Calculated properties

HSE predicts that CsKInBi (R3m, No. 160) (at 2 GPa) has a length of lattice vector a of 5.155 Å, a c of 20.53 Å, a ρ_calc of 5.227 g/cm3, an average distance from each atom to its closest neighbor of 3.322 Å, a smallest first-neighbour distance of cesium of 3.523 Å and a maximum first-shell Cs–neighbour separation r_max of 3.774 Å.

GGA-PBEsol predicts that ordered W1.5Mo0.5CuGa5 (P4/mmm, No. 123) (on the lattice of W3MoCu2Al10) has a density of states within about 0.4 eV of the Fermi energy of 0.253 states/eV per atom.

HSE gives NaCl-type cadmium telluride a density of states within about 0.2 eV of the Fermi energy of 0.323 states/eV per atom and an average electron speed at the Fermi level of 5.199 10⁵ m/s.

LDA predicts that CdAsI (P2_1/m, No. 11) (-1.5% biaxial strain in the (001) plane) has a density of states within about 0.2 eV of the Fermi energy of 0.169 states/eV per atom, an energy difference ΔE with respect to the unstrained lattice of 2.031 meV atom⁻¹ and a half-trace of the in-plane stress tensor (compression negative) of -0.719 GPa.

HSE06+D3 gives C8H4P2 (P21/c) a ρ_calc of 1.272 g/cm3, an average distance from each atom to its closest neighbor of 1.241 Å, a length of lattice vector a of 4.440 Å, a unit-cell edge length b of 7.847 Å, a c of 12.50 Å and a cell angle beta (conventional cell) of 103.6 degrees.

HSE gives Pb4CdS4Te (I4/m, No. 87) (+0.5% uniaxial strain along [100]) a computed Eg (direct) of 1.520 eV, an energy difference ΔE with respect to the unstrained lattice of 0.111 meV atom⁻¹ and a σ_uniaxial (tensile > 0) of 0.311 GPa.

r²SCAN predicts that Nb3Se (Pm-3n, No. 223) has a density of states within about 0.2 eV of the Fermi energy of 0.544 states/eV per atom.

r²SCAN predicts that MgHfNi4 (F-43m, No. 216) has a computed VBM–CBM gap of 0.00 eV.